Computed values

compound	symmetry	case	method	IP [eV]
BiNiO3	P-1	(-112) surface, ending in 2 O over 2 O and O, from the bulk band edges	r2SCAN+U	6.0